Simulation summary

In the lab, unstrained GaSe (γ, R3m) shows a highest zone-centre phonon of 307.4 cm⁻¹ (single crystal, 298 K, A1 mode, Raman scattering). According to PBE+D3(BJ), gamma-GaSe (space group R3m) (+2% biaxial strain in the (0001) plane) (remark: without LO-TO splitting) has a maximum zone-center phonon frequency (no LO-TO splitting) of 301 cm-1.
According to r2SCAN, cubic strontium calcium molybdenum oxide Sr2CaMoO6 (space group Fm-3m, cubic) (P = 4.5 GPa) (remark: without LO-TO splitting) has a maximum zone-center phonon frequency (no LO-TO splitting) of 887 cm-1.
According to PBE, tetragonal ScSnSe2I (space group I-4m2, tetragonal) (uniaxial ε_[001] = +3%, ε⊥ = 0) (remark: without LO-TO splitting) has a maximum zone-center phonon frequency (no LO-TO splitting) of 236 cm-1.
According to PBE, tetragonal Mg4STe3 (space group P-4m2, tetragonal) (remark: without LO-TO splitting) has a maximum zone-center phonon frequency (no LO-TO splitting) of 306 cm-1.